Ag2ZnSiTe4 (space group I-4) by strained cells' levels (r²SCAN, without spin-orbit coupling) → DP constant for holes 2.4 eV